ordered Si0.5Ge0.5 in P3m1, trigonal, neutral Si antisite on the Ge site (next to 3 Ge and 1 Si), 32-atom cell, Ge-rich growth conditions
functional: PET-OMat-S (machine-learned potential)
formation energy E_f: -0.07 eV

SrAuSi3 in I4mm, neutral Si-on-Au antisite, 25-atom cell, from the pure elements
functional: DFT (PBE)
remark: doubtful
formation energy E_f: 1.45 eV

ordered Na0.5K0.5Cl in R-3m, rhombohedral, neutral Na vacancy, supercell size: 28 atoms, reference: pure elements
functional: SevenNet-l3i5 (machine-learned potential)
formation energy E_f: 3.62 eV

CuAu-ordered GaP0.5As0.5, neutral native P interstitial, supercell size: 32 atoms, reference: pure elements
functional: DFT (PBE)
remark: doubtful: it includes the strain energy of another functional's geometry
formation energy E_f: 3.92 eV

Ta2V3Mn in R-3m, neutral V vacancy, 24-atom cell, from the pure elements
functional: DFT (PBEsol)
formation energy E_f: 3.66 eV

InGa2Sb3 in P1, triclinic, neutral Sb vacancy (site 3 of 6), supercell size: 24 atoms, reference: pure elements
functional: DFT (PBE)
remark: doubtful: it includes the strain energy of another functional's geometry
formation energy E_f: 1.35 eV

ScTaInC in P-6m2, hexagonal, neutral Sc vacancy, supercell size: 32 atoms, reference: pure elements
functional: MACE-MPA-0 (machine-learned potential)
formation energy E_f: 3.54 eV

epsilon-Ti2N in P42/mnm, tetragonal, neutral Ti vacancy, 24-atom cell, N-rich growth conditions
functional: r2SCAN meta-GGA
formation energy E_f: 1.62 eV

ZrTiSi4 in Amm2, neutral Si vacancy (site 4 of 4), 30-atom cell, from the pure elements
functional: PW91
remark: doubtful: it includes the strain energy of another functional's geometry
formation energy E_f: 1.32 eV

NbMoTe4 in P-6m2, hexagonal, neutral H in an interstitial position, supercell size: 24 atoms, reference: pure elements
functional: rev-vdW-DF2
formation energy E_f: -0.89 eV

rutile CrO2 in P42/mnm, tetragonal, neutral O vacancy, 24-atom cell, O-rich growth conditions
functional: DFT (PBEsol)
formation energy E_f: 3.40 eV

TiNbB4 in P6/mmm, neutral C interstitial, 24-atom cell, from the pure elements
functional: MACE-MPA-0 (machine-learned potential)
formation energy E_f: 4.87 eV

CdZn3S3Se in Cm, monoclinic, neutral Zn antisite on the Cd site, +1.6% biaxial strain in the (001) plane of the ordered structure, 32-atom supercell, referenced to the pure elements
functional: BLYP+D3
remark: doubtful: it includes the strain energy of another functional's geometry
formation energy E_f: -0.06 eV

ScIn2AlO6 in R3, rhombohedral, neutral In vacancy (site 1 of 2), supercell size: 40 atoms, reference: pure elements
functional: optB88-vdW
remark: doubtful: it includes the strain energy of another functional's geometry
formation energy E_f: 8.00 eV

PbSnSSe in R3m, rhombohedral, neutral native Se interstitial, supercell size: 28 atoms, reference: pure elements
functional: DFT-LDA
remark: doubtful: it includes the strain energy of another functional's geometry
formation energy E_f: 1.27 eV

6H-ZnS in P63mc, neutral S vacancy (site 1 of 3), 36-atom cell, Zn-rich
functional: PET-OMAD-S (machine-learned potential)
formation energy E_f: 2.02 eV

InGaAlSb3 in P1, triclinic, neutral Ga antisite on the In site (site 1 of 2), supercell size: 24 atoms, reference: pure elements
functional: DFT (PBEsol)
remark: doubtful
formation energy E_f: -0.06 eV

cubic PdSe2, neutral Pd antisite on the Se site, 24-atom cell, Pd-rich growth conditions
functional: revPBE
remark: doubtful: it includes the strain energy of another functional's geometry
formation energy E_f: 0.32 eV

Al2Se3 in R3, rhombohedral, neutral native Se interstitial, 30-atom cell, Al-rich growth conditions
functional: AM05
remark: doubtful: it includes the strain energy of another functional's geometry
formation energy E_f: 1.95 eV

NbFeSb in F-43m, cubic, neutral Fe vacancy, supercell size: 24 atoms, reference: pure elements
functional: SevenNet-l3i5 (machine-learned potential)
formation energy E_f: 1.63 eV

ordered ZnSe0.5S0.5 in P3m1, trigonal, neutral S antisite on the Se site (site 1 of 2), supercell size: 32 atoms, reference: pure elements
functional: r2SCAN meta-GGA
formation energy E_f: -0.31 eV

Cu2Sb-type MnAlGe in P4/nmm, tetragonal, neutral Mn antisite on the Al site, supercell size: 24 atoms, reference: pure elements
functional: DFT (PBEsol)
formation energy E_f: 0.94 eV

InGaPAs in P3m1, neutral In-on-Ga antisite (next to 1 As and 3 P), 32-atom cell, from the pure elements
functional: DFT (PBE)
remark: doubtful: it includes the strain energy of another functional's geometry
formation energy E_f: 0.37 eV

AgCu5Sn2 in Pmm2, orthorhombic, neutral Sn vacancy (site 1 of 2), supercell size: 32 atoms, reference: pure elements
functional: DFT (PBEsol)
formation energy E_f: 1.78 eV